1. BaPbHf2O6 (space group P4/mmm): DFT (PBEsol) (remark: doubtful) conduction-band effective mass 0.84 mₑ
2. scandium orthoniobate (ScNbO$_{4}$) (space group P$\bar{4}$m2, No. 115): DFT-LDA (remark: doubtful) conduction-band effective mass 0.57 mₑ
3. BeCd$_{3}$Se$_{2}$Te$_{2}$ (space group P3m1, No. 156): DFT (PBE) conduction-band effective mass 0.08 mₑ
4. norsethite MgBaC$_{2}$O$_{6}$ (space group R$\bar{3}$c, No. 167), at 16 GPa: DFT (PBE) conduction-band effective mass 1.02 mₑ
5. LiKO$_{8}$I$_{2}$ (space group R$\bar{3}$m, No. 166): DFT (PBE) conduction-band effective mass 0.58 mₑ
6. Ag$_{4}$FCl$_{3}$ (space group P4/mmm, No. 123), +1% biaxial strain in the (110) plane: DFT (PBEsol) conduction-band effective mass 0.28 mₑ
7. Ga$_{2}$AlIn$_{3}$P$_{6}$ (space group P31m, No. 157): DFT (PBE) conduction-band effective mass 0.11 mₑ
8. Al$_{3}$GaMg$_{2}$O$_{8}$ (space group C2/m, No. 12), -2.4% biaxial strain in the (100) plane: DFT (PBE) conduction-band effective mass 0.34 mₑ
9. Al$_{7}$As$_{4}$Sb$_{3}$ (space group R3m, No. 160), +0.5% biaxial strain in the (0001) plane: DFT (PBE) conduction-band effective mass 0.09 mₑ
10. YCl3, sheet: DFT (PBE) conduction-band effective mass 2.77 mₑ
11. InBN$_{2}$ (space group R3m, No. 160): r2SCAN meta-GGA conduction-band effective mass 0.19 mₑ
12. Al2SeS, sheet, +6% biaxial strain in its plane: DFT (PBEsol) conduction-band effective mass 0.35 mₑ